DFT results

When a surface Ru atom (bonded to 9 Ru, and to I of the adsorbate; level with the adsorbate-free surface's top heavy atom; one of 3 alike) beside reacted HI (split into I (on Ru) and H (on Ru)) on adsorbate-free Ru (0001) facet (0.99 nm⁻² coverage) is calculated with PBEsol ΔSCF on r2SCAN+rVV10 geometries (remark: its lab check passed, but had no case like this; other products may be lower), the Ru 3d5/2 binding energy (referenced to the Fermi level, calibrated to one measured line) is 279.73 eV and the EB(Ru 3d5/2) − EB(substrate Ru 3d5/2) is -0.26 eV. When a surface Ru atom (bonded to 6 Al and 4 Ru, and to N of the adsorbate; 0.3 Å above the adsorbate-free surface's top heavy atom) beside intact adsorbed NO on pristine RuAl (110) facet (1.00 nm⁻² coverage) is calculated with r2SCAN ΔSCF on r2SCAN+rVV10 geometries (remark: its lab check passed, but had no case like this; its calibration, in a metal, may not carry over; at best metastable, as a reacted form is lower), the Ru 3d5/2 binding energy (referenced to the Fermi level, calibrated to one measured line) is 279.93 eV.